DFT results

RPBE ΔSCF on r²SCAN+rVV10 geometries gives a surface Ru atom (bonded to 9 Ru, and to 2 C of the adsorbate; 0.2 Å above the adsorbate-free surface's top heavy atom; one of 2 alike) beside intact adsorbed dicobalt hexacarbonyl tert-butylacetylene on bare Ru(0001) (coverage 0.63 per nm²) (remark: its lab check passed, but had no case like this; partly dissociated, with a bond stretched by over 18%) a Ru 3d5/2 binding energy (referenced to the Fermi level, calibrated to one measured line) of 279.74 eV and a ΔBE(Ru 3d5/2) vs. the substrate peak of -0.26 eV.